Computed values

We ran RPBE//rev-vdW-DF2 on MoO2Cl2(a) → MoOCl2(a) + O(a) on the Mo(321) surface with a preadsorbed hydrogen density of 10.8 atoms/nm² (1.11 nm² surface supercell) (remark: the layer rearranges into a higher form than its reference, and a lower one may exist) and found that its energy of the transition state relative to the gas-phase reactant is -1.76 eV and its energy of the transition state less that on the clean surface, both relative to the gas is 2.09 eV.
We ran RPBE//rev-vdW-DF2 on the reaction chd* → cyclo[CH2CHCHCHCHCH]* + H* on Si-terminated C54-TiSi2(111) (chd: 1,3-cyclohexadiene) and found that its energy of the transition state relative to the gas-phase reactant is 1.05 eV.
When the reaction Ti(N(CH3)2)4* → Ti(CH3NCH2)(N(CH3)2)3* + H* on Al-terminated γ-TiAl(110) is calculated with RPBE//rev-vdW-DF2 (remark: DFT didn't follow the whole path), the energy of the transition state relative to the gas-phase reactant is 1.93 eV.
When the reaction Cu(acac)2* → Cu(acac)* + acac* on Al-terminated θ-CuAl2(001) precovered with 1.6 acac per nm² (1.83 nm² cell, acac: acetylacetonate) is calculated with rev-vdW-DF2 (remark: this method missed its lab check on clean surfaces' barriers; the barrier may be far too high, as the path may not begin at the reactant's lowest pose; the saddle has no imaginary mode on a rigid slab; the surface itself rearranges), the energy of the transition state relative to the gas-phase reactant is -3.32 eV.
When the reaction HCN* → CN* + H* on Hf/N-terminated HfN(100) is calculated with rev-vdW-DF2 (remark: this method missed its lab check), the energy of the transition state relative to the gas-phase reactant is -0.97 eV.
When Cl elimination from adsorbed cyclo[CH(SiCl3)CHCHCHCH] to adsorbed cyclo[CH(SiCl2)CHCHCHCH] plus adsorbed Cl on the Si-terminated CoSi2(111) surface is calculated with RPBE//rev-vdW-DF2, the energy of the transition state relative to the gas-phase reactant is 1.67 eV.
When the decomposition of chemisorbed or physisorbed AlHCl2 to surface-bound AlHCl and Cl on Al/Ir-terminated IrAl(110) is calculated with r²SCAN+rVV10//rev-vdW-DF2 (remark: the same calculation in rev-vdW-DF2 missed its lab check), the energy of the transition state relative to the gas-phase reactant is -3.15 eV.
When the reaction SiH3OC(CH3)(CHC(CH3)(O))* → acac* + SiH3* on Ru(0001) (acac: acetylacetonate) is calculated with r²SCAN+rVV10//rev-vdW-DF2 (remark: the same calculation in rev-vdW-DF2 missed its lab check; it probably has a faster way to split; only an estimate, as no saddle converged; a reactant or product has no intact minimum), the energy of the transition state relative to the gas-phase reactant is -3.88 eV.
We ran RPBE//rev-vdW-DF2 on loss of one Cl atom from adsorbed SiBr3Cl to the surface, forming SiBr3* and Cl*, on Si-terminated WSi2(112) in the tetragonal phase and found that its energy of the transition state relative to the gas-phase reactant is 1.00 eV.
We ran r²SCAN+rVV10//rev-vdW-DF2 on C2H4* → CH2CH* + H* on Rh(111) precovered with 6.0 CH3C/nm² (1.01 nm² surface supercell) (remark: the same calculation in rev-vdW-DF2 missed its lab check on clean surfaces' barriers; any barrier to entering the layer is left out; the slab's lower magnetic state isn't used) and found that its energy of the transition state relative to the gas-phase reactant is -0.57 eV.
We ran RPBE//rev-vdW-DF2 on Al(CH2CHCH2)(C2H5)2* dissociation into Al(CH2CHCH2)(C2H5)* and C2H5* on the Al/Ni-terminated NiAl(110) surface and found that its energy of the transition state relative to the gas-phase reactant is 0.54 eV.
When the MoSi2(112) surface reaction SiH3Cl* → SiH3* + Cl* (tetragonal structure, Si-terminated slab, 16.9 at./nm² of preadsorbed Si) (1.24 nm² surface supercell) is calculated with r²SCAN+rVV10//rev-vdW-DF2 (remark: the same calculation in rev-vdW-DF2 missed its lab check on clean surfaces' barriers; the layer has a lower arrangement that the search missed; the surface itself rearranges; counts from the reactant's rearranged layer), the energy of the transition state relative to the gas-phase reactant is 0.26 eV.